Compound & System & Theory & Remark & Result \\
\hline
CH3Cl* → CH3* + Cl* on Al/Ir-terminated IrAl(110) & - & rev-vdW-DF2 & this method missed its lab check & activation energy from the adsorbed reactant 0.94 eV; transition-state level on the energy profile, with the gas-phase reactant as zero 0.51 eV \\
detachment of the CCHCHCHCH ring from Mo(cyclo[CCHCHCHCH])(CH2CHCH2)(CO)2* on Mo(111), with the ring and Mo(CH2CHCH2)(CO)2 both remaining adsorbed & - & optB88-vdW//rev-vdW-DF2 & the same calculation in rev-vdW-DF2 missed its lab check; the saddle has no imaginary mode on a rigid slab; the barrier may be far too high, as the path may not begin at the reactant's lowest pose & activation energy from the adsorbed reactant 0.36 eV \\
the reaction SiF2I* → SiFI* + F* on Si-terminated C54-TiSi2(111) & - & r²SCAN+rVV10//rev-vdW-DF2 & the same calculation in rev-vdW-DF2 missed its lab check & activation energy from the adsorbed reactant 0.56 eV \\
reaction Cu(CH3N(CH3)CH2C(CH3)O)(dmap)* → Cu(dmap)* + CH3N(CH3)CH2C(CH3)O* on Al-terminated θ-CuAl2(001) & dmap: 1-dimethylamino-2-propoxide & r²SCAN+rVV10//rev-vdW-DF2 & the same calculation in rev-vdW-DF2 missed its lab check; a bond is so stretched that an adsorbate may be little more than its pieces; an earlier saddle may be higher & activation energy from the adsorbed reactant 0.29 eV \\
reaction Zn(C2H5)(dmap)* → Zn(dmap)* + C2H5* on Cu(111) & dmap: 1-dimethylamino-2-propoxide & rev-vdW-DF2 & this method missed its lab check & activation energy from the adsorbed reactant 0.38 eV; transition-state level on the energy profile, with the gas-phase reactant as zero -1.13 eV \\
COOH(ads) → CO2(ads) + H(ads) on hexagonal MoSi2(10-11) (Si termination) & - & rev-vdW-DF2 & this method missed its lab check; the surface itself rearranges & activation energy from the adsorbed reactant 0.93 eV \\
decomposition of Al(CH3)* to Al* + CH3* over Ru(10-15) & - & r²SCAN+rVV10//rev-vdW-DF2 & the same calculation in rev-vdW-DF2 missed its lab check & activation energy from the adsorbed reactant 0.11 eV \\
the reaction Ta(NH2)I4* → Ta(HI)(NH)I3* on N-terminated ε-TaN(10-11) & - & RPBE//rev-vdW-DF2 & the barrier may be far too high, as the path may not begin at the reactant's lowest pose; only an estimate, as no saddle converged; a reactant or product has no intact minimum & activation energy from the adsorbed reactant 3.22 eV \\
reaction Al(N(CH3)2)2(Cp)* → Al(N(CH3)2)(Cp)* + N(CH3)2* on Al-terminated Al3Ti(110) & - & r²SCAN+rVV10//rev-vdW-DF2 & the same calculation in rev-vdW-DF2 missed its lab check & activation energy from the adsorbed reactant 0.47 eV; transition-state level on the energy profile, with the gas-phase reactant as zero -2.37 eV \\
dissociation of adsorbed ScCl3 into adsorbed ScCl2 and Cl on Al/Sc-terminated Al3Sc(111) with 16.4 preadsorbed Al atoms per nm² & simulation cell of 1.16 nm² in the surface plane & r²SCAN+rVV10//rev-vdW-DF2 & the same calculation in rev-vdW-DF2 missed its lab check on clean surfaces' barriers; the surface itself rearranges; the barrier may be too high, as the path starts above the reactants' lowest state; the layer rearranges into a lower form than its reference & activation energy from the adsorbed reactant 0.97 eV \\
C2H6* dissociation to 2 CH3* on Rh(211) & - & r²SCAN+rVV10//rev-vdW-DF2 & the same calculation in rev-vdW-DF2 missed its lab check; the slab's lower magnetic state isn't used & activation energy from the adsorbed reactant 1.50 eV; transition-state level on the energy profile, with the gas-phase reactant as zero 0.94 eV \\
the reaction CH3Cl* → CH3* + Cl* on Si-terminated ZrSi2(021) (axes c < a < b) & - & r²SCAN+rVV10//rev-vdW-DF2 & the same calculation in rev-vdW-DF2 missed its lab check & activation energy from the adsorbed reactant 0.34 eV; transition-state level on the energy profile, with the gas-phase reactant as zero -0.14 eV \\
the reaction SiH3CH3* → SiH2CH3* + H* on Si-terminated HfSi(210) (axes b < c < a) & - & optB88-vdW//rev-vdW-DF2 & the same calculation in rev-vdW-DF2 missed its lab check & activation energy from the adsorbed reactant 0.21 eV; transition-state level on the energy profile, with the gas-phase reactant as zero -0.99 eV \\
Ni(CO)4* → Ni(CO)3* + CO* on the Al/Ni-terminated NiAl(110) surface with 12.8 preadsorbed Al atoms/nm² & simulation cell of 0.94 nm² in the surface plane & rev-vdW-DF2 & this method missed its lab check on clean surfaces' barriers; the surface itself rearranges; an adsorbed state may be short-lived; the saddle has no imaginary mode on a rigid slab & activation energy from the adsorbed reactant 0.56 eV \\
the reaction Al(CH3)ClI* → Al(CH3)Cl* + I* on Al-terminated Al3Ta(110) & - & optB88-vdW//rev-vdW-DF2 & the same calculation in rev-vdW-DF2 missed its lab check & activation energy from the adsorbed reactant 0.33 eV; transition-state level on the energy profile, with the gas-phase reactant as zero -1.76 eV \\
reaction Ti(N(CH3)2)2Cl2* → Ti(N(CH3)2)Cl2* + N(CH3)2* on N/Ti-terminated TiN(100) & - & rev-vdW-DF2 & this method missed its lab check & activation energy from the adsorbed reactant 1.63 eV; transition-state level on the energy profile, with the gas-phase reactant as zero -1.75 eV \\
conversion of the adsorbed aluminum complex Al(acac)Cl2 to AlCl2* and acac* on RhAl(110) terminated by a plane of aluminum and rhodium atoms & acac: acetylacetonate & r²SCAN+rVV10//rev-vdW-DF2 & the same calculation in rev-vdW-DF2 missed its lab check; DFT didn't follow the whole path & activation energy from the adsorbed reactant 1.53 eV; transition-state level on the energy profile, with the gas-phase reactant as zero -0.44 eV \\
the reaction cyclo[CH(SiH2)CHCHCHCH]* → (Cp)* + SiH2* on Si-terminated TaSi2(10-12) & - & optB88-vdW//rev-vdW-DF2 & the same calculation in rev-vdW-DF2 missed its lab check & activation energy from the adsorbed reactant 1.01 eV \\
decomposition of an adsorbed EtCp ligand to adsorbed cyclo[C(CHCH3)CHCHCHCH] and adsorbed H on Ir(211) & - & r²SCAN+rVV10//rev-vdW-DF2 & the same calculation in rev-vdW-DF2 missed its lab check; the barrier may be too low, as DFT didn't follow the whole path & activation energy from the adsorbed reactant 0.42 eV \\
the reaction AlH(N(CH3)2)* → Al(N(CH3)2)* + H* on W(110) & - & rev-vdW-DF2 & this method missed its lab check & activation energy from the adsorbed reactant 0.09 eV \\
the reaction Al(N(CH3)2)2(EtCp)* → Al(N(CH3)2)2* + (EtCp)* on Al/Co-terminated CoAl(110) & - & optB88-vdW//rev-vdW-DF2 & the same calculation in rev-vdW-DF2 missed its lab check & activation energy from the adsorbed reactant 0.41 eV; transition-state level on the energy profile, with the gas-phase reactant as zero -2.79 eV \\
CH3N(CH2)CH2CH2N(CH3)CH3* → CH3N(CH2)CH2CHN(CH3)CH3* + H* on Co/Si-terminated CoSi(100) & - & r²SCAN+rVV10//rev-vdW-DF2 & the same calculation in rev-vdW-DF2 missed its lab check; the slab's lower magnetic state isn't used & activation energy from the adsorbed reactant 1.19 eV \\
surface reaction SiCl3N(C(CH3)(NCH3))(CH3)(ads) → SiCl2N(C(CH3)(NCH3))(CH3)(ads) + Cl(ads) on CoSi2(111) with Si termination & - & RPBE//rev-vdW-DF2 & a lower, chelated state may have been missed; the saddle is mainly another motion than the bond's breaking; the reactant is unbound in this method, so this means little & activation energy from the adsorbed reactant 0.71 eV \\
decomposition of surface-bound SiFCH3 to surface-bound CH3 and SiF on silicon-terminated NbSi2(10-12) & - & r²SCAN+rVV10//rev-vdW-DF2 & the same calculation in rev-vdW-DF2 missed its lab check & activation energy from the adsorbed reactant 0.92 eV \\
the reaction Al(N(CH3)2)2F* → Al(N(CH3)2)F* + N(CH3)2* on Al-terminated γ-TiAl(110) & - & r²SCAN+rVV10//rev-vdW-DF2 & the same calculation in rev-vdW-DF2 missed its lab check; the slab's lower magnetic state isn't used & activation energy from the adsorbed reactant 1.08 eV; transition-state level on the energy profile, with the gas-phase reactant as zero -2.12 eV \\
RuH2(PF3)2* dissociation to RuH(PF3)2* + H* over the Ru/Si-terminated CsCl-type RuSi(110) slab & - & r²SCAN+rVV10//rev-vdW-DF2 & the same calculation in rev-vdW-DF2 missed its lab check & activation energy from the adsorbed reactant 0.40 eV \\